Simulation summary

ZnO (P63mc) with B on 6.25% of the Zn sites (2.6×10²¹ cm⁻³), periodic array of neutral dopants, at the undoped r2SCAN lattice, no spin-orbit coupling
functional: LAK on r2SCAN geometries
remark: not checked against measurements
doping-induced shift of the lowest sublevel of the split valence band edge: -0.609 eV
VBM spectral weight (lowest split component): 7 %
dopant-induced energy shift of the second-lowest-lying state split from the valence-band edge: -0.065 eV
spectral weight of the second-lowest VBM-derived level: 70 %

heavily doped Si (Fd-3m) with N substituting for 0.781% of the host atoms (3.9×10²⁰ cm⁻³), neutral dopants in a periodic supercell, lattice constants fixed at the undoped r2SCAN values, 3m site symmetry, without SOC
functional: TASK on r2SCAN geometries
remark: not checked against measurements; another form is close in energy, and other methods may prefer it
doping-induced energy shift of the lowest VBM sublevel, majority spin: -0.037 eV
spectral wt. (lowest VB-edge sublevel, maj. spin): 63 %
change in energy with doping of the next-to-lowest level split from the top of the valence band, for majority spin: 0.054 eV
majority-spin spectral weight of the second-lowest level of the split valence band edge: 30 %

Si₃Ge (P-4m2) containing 1.5×10²¹ In atoms/cm³ in place of 12.5% of the Ge atoms, chemically ordered alloy, periodic neutral impurities, r2SCAN lattice of the undoped host, spin-orbit coupling neglected
functional: LAK on r2SCAN geometries
remark: not checked against measurements
doping-induced shift of the lowest sublevel of the split valence band edge: -0.819 eV
VBM spectral weight (lowest split component): 14 %
dopant-induced energy shift of the second-lowest-lying state split from the valence-band edge: 0.312 eV
spectral weight of the second-lowest VBM-derived level: 84 %

SiGe (F-43m) with N on 3.12% of the Ge sites (7.3×10²⁰ cm⁻³), ordered alloy, periodic array of neutral dopants, at the undoped r2SCAN lattice, site symmetry 3m, no spin-orbit coupling
functional: HSE06 on r2SCAN geometries
remark: not checked against measurements
energy shift on doping of the lowest component of the split valence band maximum in the minority-spin channel: -0.076 eV
minority-spin spectral weight of the lowest VBM sublevel: 60 %
shift of the second-lowest minority-spin VBM-derived level upon doping: -0.018 eV
share of the valence-band-edge spectral weight in its second-lowest split component (minority spin): 28 %

3C-SiC (space group F-43m) with 1.56% of the C atoms replaced by Bi (7.6×10²⁰ cm⁻³), neutral dopants in a periodic supercell, undoped r2SCAN lattice parameters, without SOC
functional: HSE06 on r2SCAN geometries
remark: not checked against measurements; the valence band edge is ill-defined
doping-induced shift of the lowest sublevel of the split valence band edge: -0.161 eV
VBM spectral weight (lowest split component): 72 %
dopant-induced energy shift of the second-lowest-lying state split from the valence-band edge: 0.590 eV
spectral weight of the second-lowest VBM-derived level: 24 %

ZnO:In (P63mc, [In] = 2.6×10²¹ cm⁻³, 6.25% of Zn sites), neutral dopants in a periodic supercell, undoped r2SCAN lattice parameters, without SOC
functional: DFT (r2SCAN)
remark: not checked against measurements
doping-induced shift of the lowest sublevel of the split valence band edge: -0.558 eV
VBM spectral weight (lowest split component): 8 %
dopant-induced energy shift of the second-lowest-lying state split from the valence-band edge: -0.017 eV
spectral weight of the second-lowest VBM-derived level: 85 %

MoSe₂ (2H polytype, P63/mmc) containing 6.7×10²⁰ P atoms per cm³ on 2.08% of its Se lattice sites, bulk layered material, ordered neutral dopants, lattice constants fixed at pristine r2SCAN+rVV10 values, SOC neglected
functional: LAK on r2SCAN+rVV10 geometries
remark: not checked against measurements
doping-induced shift of the lowest sublevel of the split valence band edge: -0.498 eV
VBM spectral weight (lowest split component): 12 %
dopant-induced energy shift of the second-lowest-lying state split from the valence-band edge: 0.127 eV
spectral weight of the second-lowest VBM-derived level: 87 %

In-doped SiGe (F-43m, 6.25% of Si sites substituted, 1.5×10²¹ cm⁻³), chemically ordered alloy, periodic neutral impurities, r2SCAN lattice of the undoped host, spin-orbit coupling neglected
functional: TASK on r2SCAN geometries
remark: not checked against measurements
doping-induced shift of the lowest sublevel of the split valence band edge: -1.053 eV
VBM spectral weight (lowest split component): 10 %
dopant-induced energy shift of the second-lowest-lying state split from the valence-band edge: 0.285 eV
spectral weight of the second-lowest VBM-derived level: 87 %

SiC (polytype 3C, space group F-43m, dopant In, Si-site dopant occupancy 3.7%, concentration 1.8×10²¹ cm⁻³), neutral dopants in a periodic supercell, undoped r2SCAN lattice parameters, without SOC
functional: LAK on r2SCAN geometries
remark: not checked against measurements; its carriers are neither clearly free nor bound; the valence band edge is ill-defined
doping-induced energy shift of the lowest VBM sublevel, majority spin: -0.330 eV
spectral wt. (lowest VB-edge sublevel, maj. spin): 42 %
change in energy with doping of the next-to-lowest level split from the top of the valence band, for majority spin: 0.285 eV
majority-spin spectral weight of the second-lowest level of the split valence band edge: 53 %

3C-SiC (F-43m) with Ge on 3.7% of the C sites (1.8×10²¹ cm⁻³), periodic array of neutral dopants, at the undoped r2SCAN lattice, no spin-orbit coupling
functional: HSE06 on r2SCAN geometries
remark: not checked against measurements; the valence band edge is ill-defined
doping-induced shift of the lowest sublevel of the split valence band edge: -0.313 eV
VBM spectral weight (lowest split component): 62 %
dopant-induced energy shift of the second-lowest-lying state split from the valence-band edge: 0.838 eV
spectral weight of the second-lowest VBM-derived level: 34 %

SiGe (F-43m) with Tl on 1.56% of the Ge sites (3.7×10²⁰ cm⁻³), ordered alloy, periodic array of neutral dopants, at the undoped r2SCAN lattice, no spin-orbit coupling
functional: TASK on r2SCAN geometries
remark: not checked against measurements
doping-induced shift of the lowest sublevel of the split valence band edge: -0.501 eV
VBM spectral weight (lowest split component): 14 %
dopant-induced energy shift of the second-lowest-lying state split from the valence-band edge: 0.144 eV
spectral weight of the second-lowest VBM-derived level: 85 %

In₂O₃ (Ia-3) doped with lanthanum to 9.5×10²⁰ cm⁻³ (3.12% of the indium sites), periodically repeated neutral dopants, site with 6 O neighbors and point symmetry 2, r2SCAN lattice constants of the pristine host, no SOC
functional: DFT (r2SCAN)
remark: not checked against measurements; another form is close in energy, and other methods may prefer it
doping-induced shift of the lowest sublevel of the split valence band edge: -0.078 eV
VBM spectral weight (lowest split component): 12 %
dopant-induced energy shift of the second-lowest-lying state split from the valence-band edge: -0.007 eV
spectral weight of the second-lowest VBM-derived level: 83 %

diamond (space group Fd-3m) doped with 0.781 at.% substitutional nitrogen on carbon sites (1.4×10²¹ atoms/cm³), neutral dopants in a periodic supercell, lattice constants fixed at the undoped r2SCAN values, 3m site symmetry, without SOC
functional: DFT (r2SCAN)
remark: not checked against measurements
energy shift on doping of the lowest component of the split valence band maximum in the minority-spin channel: -0.046 eV
minority-spin spectral weight of the lowest VBM sublevel: 66 %
shift of the second-lowest minority-spin VBM-derived level upon doping: 0.100 eV
share of the valence-band-edge spectral weight in its second-lowest split component (minority spin): 31 %

4H-SiC (P63mc) with Ga on 2.78% of the C sites (1.3×10²¹ cm⁻³), periodic array of neutral dopants, site beside 4 Si (hexagonal), at the undoped r2SCAN lattice, site symmetry 3m, no spin-orbit coupling
functional: HSE06 on r2SCAN geometries
remark: not checked against measurements; another form is close in energy, and other methods may prefer it; the valence band edge is ill-defined
doping-induced energy shift of the lowest VBM sublevel, majority spin: -0.199 eV
spectral wt. (lowest VB-edge sublevel, maj. spin): 75 %
change in energy with doping of the next-to-lowest level split from the top of the valence band, for majority spin: 1.290 eV
majority-spin spectral weight of the second-lowest level of the split valence band edge: 19 %

heavily doped Si (Fd-3m) with In substituting for 0.463% of the host atoms (2.3×10²⁰ cm⁻³), neutral dopants in a periodic supercell, undoped r2SCAN lattice parameters, without SOC
functional: LAK on r2SCAN geometries
remark: not checked against measurements
doping-induced shift of the lowest sublevel of the split valence band edge: -0.293 eV
VBM spectral weight (lowest split component): 17 %
dopant-induced energy shift of the second-lowest-lying state split from the valence-band edge: 0.099 eV
spectral weight of the second-lowest VBM-derived level: 81 %

SiC (polytype 3C, space group F-43m, dopant Al, C-site dopant occupancy 6.25%, concentration 3.0×10²¹ cm⁻³), neutral dopants in a periodic supercell, undoped r2SCAN lattice parameters, without SOC
functional: TASK on r2SCAN geometries
remark: not checked against measurements; its carriers are neither clearly free nor bound; the valence band edge is ill-defined
doping-induced energy shift of the lowest VBM sublevel, majority spin: -0.589 eV
spectral wt. (lowest VB-edge sublevel, maj. spin): 61 %
change in energy with doping of the next-to-lowest level split from the top of the valence band, for majority spin: 1.498 eV
majority-spin spectral weight of the second-lowest level of the split valence band edge: 32 %

3C-SiC (F-43m) with Sb on 3.7% of the C sites (1.8×10²¹ cm⁻³), periodic array of neutral dopants, at the undoped r2SCAN lattice, no spin-orbit coupling
functional: HSE06 on r2SCAN geometries
remark: not checked against measurements; the valence band edge is ill-defined
doping-induced shift of the lowest sublevel of the split valence band edge: -0.345 eV
VBM spectral weight (lowest split component): 60 %
dopant-induced energy shift of the second-lowest-lying state split from the valence-band edge: 0.770 eV
spectral weight of the second-lowest VBM-derived level: 35 %

Cl-substituted In₂O₃ (Ia-3, 4.17% of the O sublattice, dopant concentration 1.9×10²¹ cm⁻³), neutral dopants in a periodic supercell, undoped r2SCAN lattice parameters, without SOC
functional: HSE06 on r2SCAN geometries
remark: not checked against measurements
doping-induced shift of the lowest sublevel of the split valence band edge: -0.104 eV
VBM spectral weight (lowest split component): 15 %
dopant-induced energy shift of the second-lowest-lying state split from the valence-band edge: -0.046 eV
spectral weight of the second-lowest VBM-derived level: 76 %

In₂O₃ (Ia-3) doped with antimony to 9.5×10²⁰ cm⁻³ (3.12% of the indium sites), periodically repeated neutral dopants, site with 6 O neighbors and point symmetry -3, r2SCAN lattice constants of the pristine host, no SOC
functional: TASK on r2SCAN geometries
remark: not checked against measurements; another form is close in energy, and other methods may prefer it; its carriers just fill a band of the ordered array, and might be free in a random alloy
doping-induced shift of the lowest sublevel of the split valence band edge: -0.345 eV
VBM spectral weight (lowest split component): 8 %
dopant-induced energy shift of the second-lowest-lying state split from the valence-band edge: -0.038 eV
spectral weight of the second-lowest VBM-derived level: 87 %

Al-doped 4H-SiC (P6₃mc, 1.3×10²¹ cm⁻³, 2.78% of C sites substituted), ordered neutral k-site dopants, 4 Si neighbors, undoped-host lattice (r2SCAN), site sym. 3m, w/o SOC
functional: HSE06 on r2SCAN geometries
remark: not checked against measurements; another form is close in energy, and other methods may prefer it
doping-induced energy shift of the lowest VBM sublevel, majority spin: -0.181 eV
spectral wt. (lowest VB-edge sublevel, maj. spin): 78 %
change in energy with doping of the next-to-lowest level split from the top of the valence band, for majority spin: 1.383 eV
majority-spin spectral weight of the second-lowest level of the split valence band edge: 15 %

heavily doped Si (Fd-3m) with N substituting for 1.85% of the host atoms (9.2×10²⁰ cm⁻³), neutral dopants in a periodic supercell, lattice constants fixed at the undoped r2SCAN values, 3m site symmetry, without SOC
functional: HSE06 on r2SCAN geometries
remark: not checked against measurements; another form is close in energy, and other methods may prefer it
energy shift on doping of the lowest component of the split valence band maximum in the minority-spin channel: -0.049 eV
minority-spin spectral weight of the lowest VBM sublevel: 61 %
shift of the second-lowest minority-spin VBM-derived level upon doping: 0.017 eV
share of the valence-band-edge spectral weight in its second-lowest split component (minority spin): 28 %

InGaZnO4 (R3m) with Al on 25% of the Zn sites (3.1×10²¹ cm⁻³), crystal with Ga and Zn in separate layers, periodic array of neutral dopants, at the undoped r2SCAN lattice, no spin-orbit coupling
functional: DFT (r2SCAN)
remark: not checked against measurements; the valence band edge is ill-defined
doping-induced shift of the lowest sublevel of the split valence band edge: -0.816 eV
VBM spectral weight (lowest split component): 14 %
dopant-induced energy shift of the second-lowest-lying state split from the valence-band edge: -0.373 eV
spectral weight of the second-lowest VBM-derived level: 48 %

SnO₂ (P42/mnm) at a substitutional Si doping level of 8.6×10²⁰/cm³ (3.12% of Sn positions), neutral dopants in a periodic supercell, undoped r2SCAN lattice parameters, without SOC
functional: LAK on r2SCAN geometries
remark: not checked against measurements
doping-induced shift of the lowest sublevel of the split valence band edge: -0.185 eV
VBM spectral weight (lowest split component): 17 %
dopant-induced energy shift of the second-lowest-lying state split from the valence-band edge: 0.129 eV
spectral weight of the second-lowest VBM-derived level: 80 %

heavily sulfur-doped β-Ga₂O₃ (C2/m) with dopants occupying 2.78% of the oxygen sites (1.6×10²¹ atoms/cm³), periodic array of neutral dopants, site beside 3 Ga (1 of them tetrahedral), at the undoped r2SCAN lattice, no spin-orbit coupling
functional: LAK on r2SCAN geometries
remark: not checked against measurements; the valence band edge is ill-defined
doping-induced shift of the lowest sublevel of the split valence band edge: -0.160 eV
VBM spectral weight (lowest split component): 52 %
dopant-induced energy shift of the second-lowest-lying state split from the valence-band edge: 0.122 eV
spectral weight of the second-lowest VBM-derived level: 9 %
shift on doping of the third-lowest level into which the valence band edge splits: 0.427 eV
spectral weight of the third-lowest level into which the valence band edge splits: 29 %

SiC (polytype 3C, space group F-43m, dopant Ga, Si-site dopant occupancy 6.25%, concentration 3.0×10²¹ cm⁻³), neutral dopants in a periodic supercell, undoped r2SCAN lattice parameters, without SOC
functional: DFT (r2SCAN)
remark: not checked against measurements
doping-induced shift of the lowest sublevel of the split valence band edge: -0.743 eV
VBM spectral weight (lowest split component): 10 %
dopant-induced energy shift of the second-lowest-lying state split from the valence-band edge: 0.192 eV
spectral weight of the second-lowest VBM-derived level: 87 %

3C-SiC (space group F-43m) with 1.56% of the Si atoms replaced by Ga (7.6×10²⁰ cm⁻³), neutral dopants in a periodic supercell, undoped r2SCAN lattice parameters, without SOC
functional: LAK on r2SCAN geometries
remark: not checked against measurements
doping-induced shift of the lowest sublevel of the split valence band edge: -0.289 eV
VBM spectral weight (lowest split component): 20 %
dopant-induced energy shift of the second-lowest-lying state split from the valence-band edge: 0.118 eV
spectral weight of the second-lowest VBM-derived level: 79 %

In₂O₃ (Ia-3) doped with thallium to 9.5×10²⁰ cm⁻³ (3.12% of the indium sites), periodically repeated neutral dopants, site with 6 O neighbors and point symmetry 2, r2SCAN lattice constants of the pristine host, no SOC
functional: HSE06 on r2SCAN geometries
remark: not checked against measurements; another form is close in energy, and other methods may prefer it
doping-induced shift of the lowest sublevel of the split valence band edge: -0.004 eV
VBM spectral weight (lowest split component): 73 %
dopant-induced energy shift of the second-lowest-lying state split from the valence-band edge: 0.072 eV
spectral weight of the second-lowest VBM-derived level: 22 %

2H-MoSe₂ (space group P63/mmc) doped with 2.0×10²¹ cm⁻³ vanadium occupying 12.5% of the molybdenum sites, bulk layered material, ordered neutral dopants, lattice constants fixed at pristine r2SCAN+rVV10 values, SOC neglected
functional: TASK on r2SCAN+rVV10 geometries
remark: not checked against measurements
energy shift on doping of the lowest component of the split valence band maximum in the minority-spin channel: -0.524 eV
minority-spin spectral weight of the lowest VBM sublevel: 20 %
shift of the second-lowest minority-spin VBM-derived level upon doping: 0.362 eV
share of the valence-band-edge spectral weight in its second-lowest split component (minority spin): 79 %

4H-SiC (P63mc) with Bi on 2.08% of the C sites (1.0×10²¹ cm⁻³), periodic array of neutral dopants, site beside 4 Si (hexagonal), at the undoped r2SCAN lattice, site symmetry 3m, no spin-orbit coupling
functional: LAK on r2SCAN geometries
remark: not checked against measurements; another form is close in energy, and other methods may prefer it; its carriers are neither clearly free nor bound; the valence band edge is ill-defined
doping-induced shift of the lowest sublevel of the split valence band edge: -0.287 eV
VBM spectral weight (lowest split component): 52 %
dopant-induced energy shift of the second-lowest-lying state split from the valence-band edge: 0.475 eV
spectral weight of the second-lowest VBM-derived level: 41 %

3C-SiC (space group F-43m) with 1.56% of the C atoms replaced by In (7.6×10²⁰ cm⁻³), neutral dopants in a periodic supercell, undoped r2SCAN lattice parameters, without SOC
functional: DFT (r2SCAN)
remark: not checked against measurements
doping-induced energy shift of the lowest VBM sublevel, majority spin: -0.117 eV
spectral wt. (lowest VB-edge sublevel, maj. spin): 87 %
change in energy with doping of the next-to-lowest level split from the top of the valence band, for majority spin: 1.521 eV
majority-spin spectral weight of the second-lowest level of the split valence band edge: 8 %